Ar segregant at the Al-terminated Mo(110)/α-Al$_2$O$_3$(0001) coincidence interface, solute coverage 1 atom per 0.77 nm², 11:4 coincidence cell, 7.1° rotation, Al$_2$O$_3$ strained 2.4% and -3.9%; r²SCAN (remark: not checked against measurements; an idealized interface, with no sites tried inside the Al2O3; the cell's two interfaces act on each other across the thin layer; a lower, rearranged form isn't counted); E$_{seg}$,FS (solute, bulk Mo substitutional site to Mo fracture surface, negative if bound) -8.63 eV
regular O atom near the interface of Al2O3 on cation-terminated In0.5Ga0.5As(001), 0.5 Å into the amorphous Al2O3 from interface 1, the upper cation-terminated (001) face of In0.5Ga0.5As against Al2O3, total charge +1, reaction: H in a bond of the channel → H on the interface's O; HSE06 + transition-state theory with a kT/h prefactor (remark: one path at one site in one model; the bonds that change differ from those named; the products have a lower arrangement; not checked against measurements); log10(k$_{rev}$/s⁻¹) with zero-point energy correction at 125 °C 8.7; log10(k$_{rev}$/s⁻¹) with zero-point energy correction at 400 °C 10.7
reaction Ir(C2H4)2(Cp)* → Ir(C2H4)2* + (Cp)* on Ir(211); harmonic transition-state theory on rev-vdW-DF2 (remark: this method missed its lab check on barriers; the saddle has no imaginary mode on a rigid slab; it probably has a faster way to split); log₁₀(k_−1/s⁻¹), reverse step, per site with θ = 1 for each reacting adsorbate, T = 300 °C 5.6
amorphous In-Zn-O with In:Zn = 2:1, O atom (neighbours In at 2.15 Å (which has 6 O), In at 2.16 Å (5 O), In at 2.22 Å (6 O), Zn at 2.39 Å (5 O)), defect-free quenched configuration #5; HSE06 ΔSCF on r2SCAN geometries (remark: not checked against measurements; a learned potential made the glass); ΔBE(O 1s) relative to the O mean in the defect-free film -0.43 eV